First-principles data

| crystal | system | method | remark | result |
|---|---|---|---|---|
| a-InGaZnO (In:Ga:Zn = 2:3:1) | O atom (bonded to 2 In, 1 Ga and 1 Zn; to 2 In and 2 Ga without the defect; 1.54 Å from the defect) at an O vacancy (charge +2; the missing O was bonded to 2 In and 2 Zn; nearest metals In at 1.8 Å, Zn at 2.0 Å, Zn at 2.3 Å, In at 3.0 Å and Ga at 3.3 Å) | LAK on r²SCAN geometries | such values missed their lab check; a learned potential made the glass | ¹⁷O C_Q 1.35 MHz |
| hydroxylated α-cristobalite SiO₂(101) (single silanols, 4.9 OH/nm²) | band of the O-H stretch of OH bonded to Si (one mode per cell) at the reacting site after the step O-H* + SiH2I2 → O-SiH2I* + HI, 1.6 nm² cell | r²SCAN+rVV10 | the product may have lower forms | average length of the stretching bonds 0.960 Å; bond-parallel Cartesian force constant k∥ between the two bonded atoms 50.4 eV/Å² |
| a free-standing (10-10) film of 4 cation layers cut from hexagonal (P-3m1) La2O3 | indexed on a 3.9 × 3.9 × 6.1 Å cell, 2×1 cell, with 2 HF taken up on each face per 48 Å² cell | r²SCAN+rVV10 | not checked against measurements; sensitive to the arrangement of H; the k-mesh can miss a band edge | ionisation energy (mean of both faces) 5.96 eV; mean electron affinity of the two faces 1.83 eV; calculated bandgap (counting any surface states) 4.1 eV |
| (CH₃)₂NNH₂(ads) → N(CH₃)₂(ads) + NH₂(ads) on Cp-precovered Rh(111) (1.9 (Cp) per nm²) | 1.57 nm² cell | harmonic transition-state theory on rev-vdW-DF2 | this method missed its lab check on clean surfaces' barriers; any barrier to entering the layer is left out; may be too fast, as any rise to the separated fragments isn't counted | log10(reaction probability per collision from the gas) at 300 °C, site blocking by the layer ignored 0.0 |
| silicon (amorphous, hydrogenated, 10 at.% H, cell formula H₁₂Si₁₀₈) | reaction Si-Si + HCl → Si-Cl + H-Si of one molecule with one Si-Si bond, at one 2.29 Å bond picked as typical, with the attacked Si bonded to 1 H and 3 Si, and the leaving Si to 4 Si at angles of 103°, 113° and 123° to the bond | r²SCAN+rVV10 | this method missed its lab check on reaction energies; a learned potential made the glass; other bonds change too; some cells of the glass have a lower form; the attacked bond doesn't fully break | product-state energy with the free molecule plus empty glass as the zero of energy (negative = more stable) 0.71 eV |
| Ge atom inserted into amorphous Si₂N₂O | charge +1, mean over cells' lowest sites | r2SCAN meta-GGA | a learned potential made the glass; the guest binds to a flaw of the glass in some cells | Bader partial charge of germanium 0.92 e; N↑ − N↓ 1 Bohr magnetons |
| amorphous Ta₄₈Si₁₂C₄₀ (a-Ta₄₈Si₁₂C₄₀) | melt-quenched | GGA-PBEsol | some light atoms bonded to each other; a learned potential made the glass | density d 12.5 g/cm³ |
| Si–Si bond-breaking reaction between OH⁻ and Si(OH)₃-Si(GeH₃)₃, a cluster model for SiGe, in water | 3 further explicit waters, etchant at 1 mol/L, associative path | PBE0-D3(BJ)/SMD//B3LYP-D4 | this method missed its lab check | largest free energy barrier at 25 °C measured from the reactants or any preceding minimum 64.0 kJ/mol; log10 of the Eyring rate constant per bond (s⁻¹) at 25 °C and 1 M etchant 1.6 |
| the gas-phase dissociation YCl2(OSiMe3) → YCl(OSiMe3) + Cl | - | B2GP-PLYP-D3(BJ)//ωB97X-D3(BJ) | not checked against measurements | dissociation energy at 0 K 5.23 eV |
| a-In-Zn-O (cation ratio In:Zn = 5:1) | O atom (bonded to 3 In and 1 Zn at 2.07 to 2.21 Å), defect-free, quenched sample 6 | r2SCAN meta-GGA | such values missed their lab check; a learned potential made the glass | ¹⁷O C_Q 2.86 MHz; asymmetry parameter η of the electric field gradient tensor 0.41 |
| missing O atom near the interface of La-doped HfO₂/SiO₂ on an Si(001) substrate | 0.3 Å into the amorphous SiO2 from interface 3, the second interface of SiO2 with HfO2, total charge 0, reaction: the O vacancy + H2 → 2 H on its cations | HISS | one path at one site in one model; not checked against measurements | Ea,fwd 0.20 eV; reverse activation energy 1.58 eV; reaction energy ΔEr (EFS − EIS) -1.38 eV |
| surface-fluorinated (1̄11)-oriented monoclinic HfO₂ (fluorine areal density 18.3 nm⁻²) | N atom (bonded to 2 C and Zr, and to Hf of the surface) of intact adsorbed ZrCp(NMe2)3, coverage 0.76 per nm² | r²SCAN on r²SCAN+rVV10 geometries | the surface is metastable, as it has a lower form; partly dissociated, with a bond stretched by over 18%; a bond of the surface opens | Bader effective charge of nitrogen in the ground state -1.30 e; atoms-in-molecules (AIM) charge on N with the core vacancy present and its charge counted -1.21 e; gain in QTAIM electron population of the adsorbate due to the core hole (exaggerates the charge transfer) 0.25 |
| gaseous GaFCl2 | name: dichlorofluorogallium | binary-encounter-Bethe (BEB) theory on G0W0 levels//ωB97X-D3(BJ) | not checked against measurements | electron ionization (EI) cross-section peak energy 84 eV |
| β-Si₃N₄(101̄0) surface with 4.5 NH₂ groups and 4.5 NH groups per nm² | etch step (*N)SiF3 + HF(g) → *NH + SiF4(g) (HF breaking the last Si-N back bond, with a neighbouring group of the surface as the proton's relay; once the site has reacted with 2 HF; the site also has a dative bond to *NH2), 1.32 nm² cell | r²SCAN+rVV10 | - | change in perpendicular dipole moment per cell from the starting surface to the end of the step (positive towards the vacuum, any evolved gas removed) 0.22 e Å |
| orthorhombic (Pca2_1) Hf₀.₅Zr₀.₅O₂(001) ferroelectric capacitor with Hf(0001) electrodes at zero bias | 8 cation planes thick, ordered alloy, hcp Hf strained to fit the film, abrupt single-domain model, polarization counted from cubic fluorite, polarized from bottom to top, with one O moved from the film's outermost layer into the electrode at the top interface, one per 79 Å², neutral cell, planes counted from the interface that the polarization points away from | r²SCAN+rVV10 | not checked against measurements; the electrode is strained by up to 5.1% | change in band position relative to the Fermi level in cation plane 7 on introducing the defect -0.17 eV; change in band position relative to the Fermi level in cation plane 8 on introducing the defect -0.04 eV |
| a-InGaZnO (In:Ga:Zn = 5:1:6) | O atom (bonded to 4 Zn; 3.14 Å from the defect) at interstitial H (charge -1; as a hydroxyl; nearest metals In at 2.7 Å, Zn at 2.7 Å, Ga at 2.8 Å, Zn at 2.8 Å and Zn at 3.3 Å) | LAK on r²SCAN geometries | such values missed their lab check; a learned potential made the glass; it may ionize in a larger cell; metals trap two of the electrons, and in HSE06 such forms are almost never as stable as charge +1 | ¹⁷O C_Q 2.90 MHz |